Calculated properties

Crystal, Theory, Remark, "Harmonic ΔG_ads at 200 °C, 10 Pa [eV]", "Harmonic ΔG_ads at 300 °C, 10 Pa [eV]", "Harmonic ΔG_ads at 400 °C, 10 Pa [eV]"
CH3CH(CH3)NCHCH3 adspecies on the Al termination of NiAl(100), r2SCAN+rVV10//rev-vdW-DF2, the same calculation in rev-vdW-DF2 missed its lab check on binding energies, -1.17, -0.87, -0.58